Q: What does RPBE//rev-vdW-DF2 give for the reaction CH2C* → CHC* + H* on Ni-terminated δ-Ni2Si(100) (axes b < a < c)?
A: The transition-state energy relative to the adsorbed reactant is 1.16 eV.

Task: estimate the transition-state theory on optB88-vdW//r²SCAN+rVV10 result for H2 adsorbed on a full inhibitor layer of butyl(dimethylamino)dimethylsilane (bound by SiMe2(nBu)(NMe2) + H* → SiC6H15* + C2H7N; 0.7 per nm²) on methylated amorphous SiO2 (a model of SiOCH), with 2.8 Si-CH3 and 1.4 OH per nm² (1.45 nm² cell, gas at 10 Pa) (remark: r2SCAN+rVV10 missed its lab check on layers' densities and losses; one patch of a glass that a learned potential made; the slab may have a lower form).
Answer: log10 of the equilibrium fractional coverage by the intact molecule at 250 °C, ignoring reactions -5.7

Task: estimate the GGA-PBEsol result for rutile TiO2 with 2 Y for Ti and 1 O vacancy in 8 formula units (lowest arrangement found, (101) film clamped to the lattice of RuO2, space group P1, the ideal rutile cell's axes) (remark: the same calculation in r2SCAN+rVV10 missed its lab check; the rutile cell is partly reconstructed; the cell is polar, so this may be a frozen ferroelectric's response; r2SCAN+rVV10 missed a lab check of how strain shifts anatase's soft mode; undoped rutile TiO2 comes out much too soft).
Answer: frequency of the soft mode polarized along a 85 cm-1, ω_soft (E ∥ b) 85 cm-1, c-axis soft-mode frequency 85 cm-1, soft-mode fraction of the ionic dielectric constant along a 0.12, proportion of the ionic dielectric response along b arising from the soft phonon 0.17 and Δε_soft/ε_ion along c 0.41

Task: estimate the optB88-vdW//r²SCAN+rVV10 result for HfCl4 adsorbed on a full inhibitor layer of butanal (bound by butanal → C4H7O* + ½ H2; 4.0 per nm²), less one molecule per cell, on clean tungsten (110) surface (surface cell area 1.48 nm²) (remark: not checked against measurements).
Answer: molecular ΔE_ads (negative for binding) -2.07 eV

Task: estimate the HSE06-D3(BJ)//r²SCAN+rVV10 result for the reaction Ga(C2H5)3(g) → Ga(C2H5)2* + C2H5* (dissociative adsorption; Ga(C2H5)2 goes to the N rest atom and C2H5 to the Al adatom) at an adatom and the nearest rest atom (bare Al and bare N) on 2×2 Al adatom structure of clean AlN(000-1) (1.00 nm² supercell) (remark: not checked against measurements).
Answer: E_ads of the unreacted molecule (negative = bound) -3.39 eV and reaction energy relative to the separated reactants -4.36 eV

Q: What does PBE0-D3(BJ)//ωB97X-D3(BJ) give for the association complex formed by MoO2Cl2 and Al(C2H5)3 in the gas phase before they exchange ligands to yield MoO2(C2H5)Cl and Al(C2H5)2Cl (spin-zero state) (remark: not checked against measurements)?
A: The relative enthalpy ΔH at 298 K (isolated reactants taken as zero) is -54.4 kJ/mol.

Q: What does r²SCAN+rVV10 give for SiMe3Cl adsorbed on amorphous Al2O3 with 7.2 F per nm² (not dissociated, surface concentration 0.90E14 cm-2) (remark: one small patch, and a learned potential made the glass; the surface is metastable, as it has a lower form)?
A: The d_min(Cl_ads-Al_surf) is 2.46 Å, the maximum adsorption-induced Si–Cl bond length change is 0.096 Å and the maximum adsorption-induced Si–C bond length change is -0.015 Å.

Task: estimate the r²SCAN result for O-site N next to O-site N in baddeleyite (ZrO2) (charge +4, at a 3-fold site of O, C1 symmetry, atom: one of the defect's two N, with 1 N and 3 Zr as neighbours).
Answer: Einstein wavenumber ν̃_E in the stiffest direction with the remaining atoms held fixed 1613 cm-1, Einstein-oscillator wavenumber ν̃_E for one atom vibrating along its second-stiffest axis in an otherwise rigid lattice 347 cm-1 and lowest principal Einstein frequency of the atom with the rest of the lattice held fixed 250 cm-1

Task: estimate the r²SCAN+rVV10 result for a neutral Ga atom on Si's site in clean Si(001)-2×1 capped by two atomic layers of Ge (2.36 nm² supercell) (remark: this method missed its lab check).
Answer: E(layer 3, between dimer rows) − E(layer 9) -0.46 eV, energy of the atom in the fourth layer between the dimer rows relative to the ninth layer -0.27 eV, energy of the atom in the fourth layer under a dimer row relative to the ninth layer -0.11 eV and E_seg, 9th → 6th layer (negative if favorable) -0.07 eV

Task: estimate the DFT-LDA result for the rutile phase of TiO2 ((100) film strained 50% of the way to the lattice of RuO2, space group Pnn2, the ideal rutile cell's axes) (remark: not checked against measurements; functionals disagree on how polar it is; the cell is polar, so this may be a frozen ferroelectric's response; undoped rutile TiO2 comes out much too soft).
Answer: ionic polarisation (point-charge model, formal valences) 9.0 μC/cm2

Q: What does r²SCAN ΔSCF on r²SCAN+rVV10 geometries give for a Cl atom (in Cl2In; bonded to In) of reacted InCl3 (split into Cl2In (on Ir) and Cl (on Ir)) on adsorbate-free Ir(111) (θ = 0.98 nm⁻²) (remark: its lab check passed, but had no case like this; other products may be lower; a charge-transfer final state, so the main line may lie higher)?
A: The binding energy E_b of the chlorine 2p3/2 level with respect to the Fermi energy after calibration to one experimental line is 197.86 eV.

Q: What does rev-vdW-DF2//r²SCAN+rVV10 give for the reaction Hf(NMe2)4 → Hf(NMe2)3* + NMe2* (Hf(NMe2)4 = tetrakis(dimethylamido)hafnium) on bare TiN(100) surface (surface cell area 1.16 nm²) (remark: not checked against measurements)?
A: The adsorbed-product state energy with respect to the isolated reactants is -1.86 eV.